DFT results

clean Si(111)-2×2 with adatoms, reaction Ga(CH3)3(g) → Ga(CH3)2* + CH3* (dissociative adsorption; Ga(CH3)2 goes to the Si rest atom and CH3 to the Si adatom) at an adatom and the nearest rest atom (bare Si and bare Si), 1.54 nm² cell by RPBE//r2SCAN+rVV10 (remark: not checked against measurements) -> adsorption energy E_ads of the reactant (negative = exothermic) -0.11 eV, product energy relative to the isolated reactants -1.63 eV